DFT results

We ran AM05 on rhombohedral GaBAs2 (R3m) and found that its volume is 18.0 Å³ per atom. We ran MS1 on rhombohedral Mg2AlGa3O8 (R-3m) and found that its volume is 10.2 Å³ per atom. When rhombohedral Zn5STe4 (R3m) is calculated with Stillinger-Weber (force field), the volume is 26.5 Å³ per atom. When Ba2Ni3 (P-3m1) is calculated with HSE06, the volume is 27.9 Å³ per atom.